First-principles data

Q: What does r2SCAN+rVV10 give for a Si atom (in C7H9O2Si; bonded to 2 O and C, and to O of the surface) of the adsorbed product of the step O-SiPh(OMe)2* + H2O → O-SiPh(OH)(OMe)* + MeOH (earlier: SiPh(OMe)3 binds at O-H and loses OMe as MeOH) on α-cristobalite SiO2(101) slab with single (Q3) silanols at a coverage of 4.9 nm⁻² (coverage 0.61 per nm²) (remark: the product may have lower forms)?
A: The Si–O bond length is 1.64 Å, the Si–C bond length is 1.84 Å, the adsorbate–substrate bond distance d(Si–O) is 1.62 Å and the height along the surface normal, measured from the adsorbate-free slab's topmost heavy atom is 1.1 Å.